Simulation summary

double perovskite TaCrCa2O6, (0 0 1) surface, terminated by 2 O, with CrTa beneath, from the bulk band edges by HSE06 -> electron affinity χ 2.14 eV
orthorhombic PuCrO3 (Pnma, no. 62), (1 0 0) surface, terminated by 2 O, with Pu beneath by r2SCAN -> theoretical surface electronic gap 0.32 eV